Simulation summary

Formula & Case & Theory & Remark & Result \\
\hline
reaction Ru(EtCp)2* + O* → Ru(EtCp)* + cyclo[C(CH2CH3)(O)CHCHCHCH]* on Ru(0001) precovered with 5.0 O per nm² & periodic surface cell of 1.59 square nanometres & rev-vdW-DF2 & DFT didn't follow the whole path & r(Ru···C) of the scissile bond in the transition structure 2.25 Å; d$_{TS}$(C-O), forming bond 3.09 Å; ν‡ (magnitude of the imaginary frequency, fixed slab) 79 1/cm; Q$_{ads}$^TS (Bader, net) -0.60 e; change in forward activation energy on including zero-point energy -0.04 eV \\
reaction Ru(cyclo[C(CHCH3)CHCHCHCH])* → Ru* + cyclo[C(CHCH3)CHCHCHCH]* on Ru/Si-terminated CsCl-type RuSi(110) & - & rev-vdW-DF2 & - & r(Ru···C) of the scissile bond in the transition structure 2.86 Å; ν‡ (magnitude of the imaginary frequency, fixed slab) 40 1/cm; Q$_{ads}$^TS (Bader, net) -0.93 e; change in forward activation energy on including zero-point energy -0.08 eV \\
reaction Ru(CH3C(O)CC(CH3)O)(acac)* → Ru(acac)* + CH3C(O)CC(CH3)O* on Al-terminated RuAl(100) & acac: acetylacetonate & rev-vdW-DF2 & the barrier may be far too high, as the path may not begin at the reactant's lowest pose & r(Ru···C) of the scissile bond in the transition structure 3.07 Å; ν‡ (magnitude of the imaginary frequency, fixed slab) 122 1/cm; Q$_{ads}$^TS (Bader, net) -3.54 e; change in forward activation energy on including zero-point energy -0.01 eV \\